First-principles data

[rVV10] GeSb2S2Te2 in R3m: computed widest gap near the Fermi level = 0.580 eV, computed gap between filled and empty levels = 0.580 eV
[LDA] Te5Se in C2, (100) surface, 11.8 Å film: electron affinity = 4.68 eV
[r²SCAN] SnSiO4 in Pc: lattice constant a = 5.261 Å, lattice constant b = 7.659 Å, lattice constant c = 4.908 Å, density = 3.544 g/cm³, mean distance to the nearest neighbour = 1.725 Å, β of the conventional cell = 92.57 °
[HSE] Ge2Sb2Te5 in Cm, (0 1 0) surface plane, film thickness 6.1 Å: computed band gap = 0.98 eV; vs experiment: Ge2Sb2Te5 (hexagonal): optical gap 0.5 eV (degenerate p-type, Burstein-Moss shifted)